First-principles data

crystal; symmetry; functional; result
Ti3Al3Si2C4; No. 164; r2SCAN+SOC; electronic density of states near the Fermi level (within about 0.4 eV) 0.241 states/eV per atom
CuIr2; No. 164; PBEsol; "ρ_0λ averaged over transport directions 5.942 10⁻¹⁶ Ω m²; basal-plane ρλ 5.798 10⁻¹⁶ Ω m²; ρλ along the c-axis 6.252 10⁻¹⁶ Ω m²; Poisson's ratio from the Hill-averaged bulk and shear moduli 0.283; longitudinal wave speed c_L in a polycrystal 5.194 km/s; polycrystalline transverse sound velocity 2.857 km/s"